Compound, System, Method, Remark, ¹¹⁵In C_Q [MHz], Asymmetry parameter η of the electric field gradient tensor
amorphous InGaZnO4 of low density (5.53 g/cm³), "In atom (bonded to 5 O; 3.16 Å from the defect) at an O vacancy holding two H (charge +2; as one H on metal and a hydroxyl; the missing O was bonded to 3 In and 1 Ga; nearest metals Ga at 1.9 Å, In at 2.3 Å, In at 2.4 Å, In at 2.6 Å and In at 3.5 Å)", r²SCAN, "such values missed their lab check, which had only other elements; a learned potential made the glass; includes a lasting rearrangement of the glass", 363, 0.39